DFT results

PBEsol on rescaled r2SCAN geometries gives a self-supporting film (orientation (100), thickness 1.18 nm) of ScAl in No. 221 (7-atomic-layer slab, Al termination on both surfaces, 300 K, current ∥ [010]) (remark: not checked against measurements) a width-normalised Sharvin conductance G$_{Sh}$/W of 5.48 G₀/nm, a ballistic conductance per unit cross-sectional area of 0.362 ×10¹⁵ S/m², a ratio of ballistic conductance per cross-sectional area to that of the bulk of 0.974 and a σ/σ$_{bulk}$ (same constant τ) of 1.08. DFT (r2SCAN) gives a self-supporting film (orientation (111), thickness 3.01 nm) of TiAl in No. 123 (13 atomic monolayers, 300 K, J ∥ [11-2], 4-atom cell indexing) (remark: not checked against measurements; magnetic here, unlike the bulk, perhaps spuriously; functionals differ widely on its moments) a ballistic conductance per unit width at E − E$_F$ = -0.2 eV of 17.7 G₀/nm, a ballistic conductance per unit width at E − E$_F$ = -0.1 eV of 17.8 G₀/nm, a ballistic conductance per unit width at E − E$_F$ = +0.1 eV of 18.6 G₀/nm and a ballistic conductance per unit width at E − E$_F$ = +0.2 eV of 19.4 G₀/nm. RPBE on rescaled r2SCAN geometries gives a self-supporting film (orientation (100), thickness 1.22 nm) of PtAl in No. 198 (10-atomic-layer slab, both sides Al/Pt-terminated and cleaved 0.92 Å above the next Al/Pt plane, top side covered by an ordered H overlayer (4.2 atoms nm⁻²), at 300 K, current parallel to the more conductive in-plane <100> axis) (remark: not checked against measurements) a ballistic conductance per unit width at E − E$_F$ = -0.2 eV of 5.32 G₀/nm, a ballistic conductance per unit width at E − E$_F$ = -0.1 eV of 5.01 G₀/nm, a ballistic conductance per unit width at E − E$_F$ = +0.1 eV of 5.10 G₀/nm and a ballistic conductance per unit width at E − E$_F$ = +0.2 eV of 4.75 G₀/nm. PBEsol on rescaled r2SCAN geometries gives a free-standing 0.47 nm thick (112) film of Al3Hf in I4/mmm (D022 structure, 2 atomic layers, 300 K, current along [11-1]) (remark: not checked against measurements) a width-normalised Sharvin conductance G$_{Sh}$/W of 2.13 G₀/nm, a ballistic conductance per unit cross-sectional area of 0.352 ×10¹⁵ S/m², a ratio of ballistic conductance per cross-sectional area to that of the bulk of 0.727 and a σ/σ$_{bulk}$ (same constant τ) of 0.646. DFT (r2SCAN) predicts that a self-supporting film (orientation (110), thickness 1.74 nm) of TaC in No. 225 (11-monolayer film, J ∥ [001], 300 K) (remark: not checked against measurements) has a ballistic conductance per unit width at E − E$_F$ = -0.2 eV of 17.3 G₀/nm, a ballistic conductance per unit width at E − E$_F$ = -0.1 eV of 17.8 G₀/nm, a ballistic conductance per unit width at E − E$_F$ = +0.1 eV of 17.9 G₀/nm and a ballistic conductance per unit width at E − E$_F$ = +0.2 eV of 19.4 G₀/nm. DFT (r2SCAN) gives a self-supporting film (orientation (11-20), thickness 0.2 nm) of Ni$_2$Al$_3$ in No. 164 (1 monolayer, 300 K, transport along [0001]) (remark: not checked against measurements) a ballistic conductance per unit width at E − E$_F$ = -0.2 eV of 2.99 G₀/nm, a ballistic conductance per unit width at E − E$_F$ = -0.1 eV of 3.59 G₀/nm, a ballistic conductance per unit width at E − E$_F$ = +0.1 eV of 3.05 G₀/nm and a ballistic conductance per unit width at E − E$_F$ = +0.2 eV of 3.26 G₀/nm. DFT (r2SCAN) gives a free-standing 0.71 nm thick (111) film of Au in Fm-3m (3 atomic layers, with 6.8 F atoms/nm² adsorbed in an ordered layer on the top face, 300 K, current along [10-1]) (remark: not checked against measurements) a width-normalised Sharvin conductance G$_{Sh}$/W of 5.53 G₀/nm, a ballistic conductance per unit cross-sectional area of 0.600 ×10¹⁵ S/m², a ratio of ballistic conductance per cross-sectional area to that of the bulk of 0.665, a σ/σ$_{bulk}$ (same constant τ) of 0.478 and a ballistic conductance relative to the clean film along the same crystal direction of 0.620. DFT (r2SCAN) gives a self-supporting film (orientation (001), thickness 0.4 nm) of Pt$_2$Si in No. 139 (3-atomic-layer slab, Si termination on both surfaces, 300 K, current ∥ [110]) (remark: not checked against measurements) a width-normalised Sharvin conductance G$_{Sh}$/W of 1.53 G₀/nm, a ballistic conductance per unit cross-sectional area of 0.298 ×10¹⁵ S/m², a ratio of ballistic conductance per cross-sectional area to that of the bulk of 0.553 and a σ/σ$_{bulk}$ (same constant τ) of 0.480. RPBE on rescaled r2SCAN geometries predicts that a free-standing 1.7 nm thick (010) film of HfSi2 in Cmcm (11 atomic layers, both faces Si-terminated and cut 2.10 Å above the next Hf layer, 300 K, current along [100]) (remark: not checked against measurements) has a width-normalised Sharvin conductance G$_{Sh}$/W of 12.4 G₀/nm, a ballistic conductance per unit cross-sectional area of 0.559 ×10¹⁵ S/m², a ratio of ballistic conductance per cross-sectional area to that of the bulk of 1.47 and a σ/σ$_{bulk}$ (same constant τ) of 1.33. PBEsol + non-self-consistent spin-orbit coupling on rescaled r2SCAN geometries gives a self-supporting film (orientation (100), thickness 0.67 nm) of NbP in No. 109 (slab of 4 atomic layers, ordered Cl adlayer (2.6 atoms/nm²) on the top surface, 300 K, transport along [001]) (remark: not checked against measurements) a width-normalised Sharvin conductance G$_{Sh}$/W of 2.04 G₀/nm, a ballistic conductance per unit cross-sectional area of 0.238 ×10¹⁵ S/m², a ratio of ballistic conductance per cross-sectional area to that of the bulk of 9.54, a σ/σ$_{bulk}$ (same constant τ) of 7.38 and a ballistic conductance relative to the clean film along the same crystal direction of 0.889. RPBE on rescaled r2SCAN geometries gives a self-supporting film (orientation (101), thickness 0.75 nm) of W$_2$N in No. 141 (12 layers of atoms, both sides ending in W and cut 0.94 Å out from the next N/W plane, temperature 300 K, conduction along [010]) (remark: not checked against measurements; functionals differ widely on its moments) a width-normalised Sharvin conductance G$_{Sh}$/W of 5.57 G₀/nm, a ballistic conductance per unit cross-sectional area of 0.568 ×10¹⁵ S/m², a ratio of ballistic conductance per cross-sectional area to that of the bulk of 0.643, a σ/σ$_{bulk}$ (same constant τ) of 0.456 and a majority-spin fraction of the ballistic conductance of 56 %. RPBE on rescaled r2SCAN geometries gives a self-supporting film (orientation (110), thickness 0.42 nm) of AuAl$_2$ in No. 225 (2-monolayer film, J ∥ [001], 300 K) (remark: not checked against measurements) a ballistic conductance per unit width at E − E$_F$ = -0.2 eV of 4.03 G₀/nm, a ballistic conductance per unit width at E − E$_F$ = -0.1 eV of 3.78 G₀/nm, a ballistic conductance per unit width at E − E$_F$ = +0.1 eV of 3.97 G₀/nm and a ballistic conductance per unit width at E − E$_F$ = +0.2 eV of 4.17 G₀/nm. PBEsol on rescaled r2SCAN geometries predicts that a free-standing 0.43 nm thick (10-11) film of TaSi2 in P6222 (11 atomic layers, both faces Si-terminated and cut 0.67 Å above the next Si layer, 300 K, current along [11-2-3]) (remark: not checked against measurements; functionals differ widely on its moments) has a ballistic conductance per unit width at E − E$_F$ = -0.2 eV of 2.04 G₀/nm, a ballistic conductance per unit width at E − E$_F$ = -0.1 eV of 1.75 G₀/nm, a ballistic conductance per unit width at E − E$_F$ = +0.1 eV of 1.37 G₀/nm and a ballistic conductance per unit width at E − E$_F$ = +0.2 eV of 1.13 G₀/nm. r2SCAN on rescaled PBEsol geometries predicts that a self-supporting film (orientation (111), thickness 3 nm) of Ni in No. 225 (15-monolayer film, J ∥ [10-1], 300 K) (remark: not checked against measurements) has a width-normalised Sharvin conductance G$_{Sh}$/W of 59.2 G₀/nm, a ballistic conductance per unit cross-sectional area of 1.52 ×10¹⁵ S/m², a ratio of ballistic conductance per cross-sectional area to that of the bulk of 0.898, a σ/σ$_{bulk}$ (same constant τ) of 0.893 and a majority-spin fraction of the ballistic conductance of 36 %. RPBE on rescaled r2SCAN geometries predicts that a self-supporting film (orientation (0001), thickness 2.99 nm) of Ru in No. 194 (slab of 14 atomic layers, ordered H adlayer (7.9 atoms/nm²) on the top surface, 300 K, transport along [11-20]) (remark: not checked against measurements) has a width-normalised Sharvin conductance G$_{Sh}$/W of 53.5 G₀/nm, a ballistic conductance per unit cross-sectional area of 1.38 ×10¹⁵ S/m², a ratio of ballistic conductance per cross-sectional area to that of the bulk of 0.959, a σ/σ$_{bulk}$ (same constant τ) of 0.788 and a ballistic conductance relative to the clean film along the same crystal direction of 0.930. PBEsol + non-self-consistent spin-orbit coupling on rescaled r2SCAN geometries gives a self-supporting film (orientation (111), thickness 1.78 nm) of OsSi in No. 221 (21-atomic-layer slab, Si termination on both surfaces, 300 K, current ∥ [1-21]) (remark: not checked against measurements) a width-normalised Sharvin conductance G$_{Sh}$/W of 9.23 G₀/nm, a ballistic conductance per unit cross-sectional area of 0.401 ×10¹⁵ S/m², a ratio of ballistic conductance per cross-sectional area to that of the bulk of 1.17 and a σ/σ$_{bulk}$ (same constant τ) of 0.693.